Calculated properties

orthorhombic NiLaCa (Cmcm)
functional: DFT-r2SCAN
mean Bader basin volume (Ca): 26.0 Å³
mean Bader basin volume (La): 38.7 Å³
mean Bader basin volume (Ni): 23.7 Å³

monoclinic HfY2O5 (P21/c)
functional: DFT-r2SCAN
mean Bader basin volume (Y): 12.3 Å³
mean Bader basin volume (Hf): 11.2 Å³
mean Bader basin volume (O): 14.0 Å³

orthorhombic Zn3Zr2Y3 (Immm)
functional: DFT-r2SCAN
mean Bader basin volume (Y): 17.6 Å³
mean Bader basin volume (Zr): 25.1 Å³
mean Bader basin volume (Zn): 26.3 Å³

half-Heusler PbAuY
functional: DFT-r2SCAN
mean Bader basin volume (Y): 16.9 Å³
mean Bader basin volume (Au): 29.6 Å³
mean Bader basin volume (Pb): 32.0 Å³

tetragonal CuLaSbO (P4/nmm)
functional: DFT-r2SCAN
mean Bader basin volume (La): 20.4 Å³
mean Bader basin volume (Cu): 15.5 Å³
mean Bader basin volume (Sb): 32.8 Å³
mean Bader basin volume (O): 13.5 Å³

monoclinic Au6ZrSc2 (C2/m)
functional: DFT-r2SCAN
mean Bader basin volume (Sc): 10.5 Å³
mean Bader basin volume (Zr): 13.3 Å³
mean Bader basin volume (Au): 22.3 Å³

orthorhombic Al5CuPd6 (Immm)
functional: DFT-r2SCAN
mean Bader basin volume (Pd): 20.7 Å³
mean Bader basin volume (Cu): 11.7 Å³
mean Bader basin volume (Al): 6.5 Å³

tetragonal AgMg4 (I4/m)
functional: DFT-r2SCAN
mean Bader basin volume (Mg): 14.9 Å³
mean Bader basin volume (Ag): 43.4 Å³

orthorhombic VEuKO4 (Cmcm)
functional: DFT-r2SCAN
mean Bader basin volume (K): 18.3 Å³
mean Bader basin volume (Eu): 18.7 Å³
mean Bader basin volume (V): 7.8 Å³
mean Bader basin volume (O): 16.9 Å³

tetragonal Sn2Sc6CN (P4/mmm)
functional: DFT-r2SCAN
mean Bader basin volume (Sc): 11.7 Å³
mean Bader basin volume (Sn): 38.9 Å³
mean Bader basin volume (C): 17.4 Å³
mean Bader basin volume (N): 15.0 Å³

orthorhombic Au4Ag2Pd (Cmmm)
functional: DFT-r2SCAN
mean Bader basin volume (Pd): 15.1 Å³
mean Bader basin volume (Ag): 17.6 Å³
mean Bader basin volume (Au): 17.8 Å³

orthorhombic Au2CsPSe4 (I222)
functional: r2SCAN+rVV10
mean Bader basin volume (Cs): 37.3 Å³
mean Bader basin volume (Au): 29.3 Å³
mean Bader basin volume (P): 15.1 Å³
mean Bader basin volume (Se): 31.3 Å³